Calculated properties

According to a mean-field microkinetic model on rev-vdW-DF2 (worse than guessing on published processes), thermal ALD Ni from the aminoalkoxide Ni(dmap)2 with subsequent N2H4 exposures on Ni(111) (doses: 10 Pa for 2 s then 100 Pa for 10 s, with 5 s purges, dmap: 1-dimethylamino-2-propoxide) (remark: this model missed its lab check; may miss an oxide, with no Hubbard U; the model has no sink for the precursor's carbon, so any that stays limits growth; saturation is unsure, as dense layers rebuild the surface; unlimited, CVD-like growth from an endless supply of gas, with solid C favoured) has a net Ni atom uptake per ALD cycle at 400 °C of 63 atoms/nm².